Simulation summary

compound & space group & method & computed band gap Eg [eV] \\
\hline
Li5BiO & Pnma, No. 62 & r2SCAN+rVV10 & 1.60 \\
Cs2NaMo3O9F3 & R3, No. 146 & r2SCAN+rVV10 & 3.27 \\
CaPtOF2 & Pmm2, No. 25 & DFT-r2SCAN & 0.00 \\
CoPd2ZrO6 & C2/c, No. 15 & r2SCAN+U & 0.24 \\
ScIn3S6 & C2/m, No. 12 & r2SCAN+rVV10 & 1.78 \\
Zn3WO6 & Pna21, No. 33 & DFT-r2SCAN & 2.81 \\
Be3Al2C3 & P3m1 & DFT-HSE06 & 1.56 \\
Au2UTe6 & C2/m, No. 12 & r2SCAN+rVV10 & 0.00 \\
V3O4 & Fdd2, No. 43 & DFT-r2SCAN & 0.00 \\
TiMnRuAl & F-43m, No. 216 & DFT-r2SCAN & 0.00 \\
BC8N & Cc & DFT-HSE06 & 0.51 \\
Ge3As2Se3 & P21, No. 4 & r2SCAN+rVV10 & 1.69 \\
Al3Si & Cmmm & DFT-r2SCAN & 0.00 \\
Ti7Si3 & Fmmm & DFT-r2SCAN & 0.00 \\
Cu2CoGeS4 & I-42m, No. 121 & DFT-HSE06 & 1.89 \\
Nb4Si & P4/nmm, No. 129 & DFT-r2SCAN & 0.00 \\